DFT results

DFT-r2SCAN run on Mn6AlSb (space group P4/mmm, #123) finished: V/N = 15.3 Å3/atom
DFT-r2SCAN run on CrB-type NbB (space group Cmcm), no spin finished: theoretical density = 7.54 g/cm3, atomization energy per atom = 7.16 eV/atom, total DOS at the Fermi energy = 0.233 per eV per atom; vs expt.: NbB (Bf, orthorhombic, Cmcm): density = 7.6 g/cm³
r²SCAN+rVV10 run on MgBeB4C4 (space group Cm, #8) finished: theoretical density = 2.41 g/cm3, formation energy with respect to competing phases = 38 meV per atom, atomization energy per atom = 6.33 eV/atom
DFT-r2SCAN run on NaLi4Sc6Cr3O6(CO3)10 (space group P1, #1) finished: highest magnetic moment on any atom = 2.31 μB, magnetization = 0.00 T, energy gain of the FM state over the most stable alternative spin configuration = -168 meV per magnetic atom